DFT results

| Crystal | Space group | Functional | Result |
|---|---|---|---|
| SnAg₄La₅ | P4/mmm, No. 123 | r2SCAN meta-GGA | volume scaling exponent of the magnetic moment 0.13; bulk modulus 54.1 GPa |
| Hf₂MgSc₉ | P4/mmm, No. 123 | r2SCAN meta-GGA | per-atom electron population of the occupied Sc(3d) states 1.9; DOS-weighted average of E − E_F over occupied Sc 3d states -0.92 eV; per-atom electron population of the occupied Hf(5d) states 3.3; DOS-weighted average of E − E_F over occupied Hf 5d states -0.94 eV |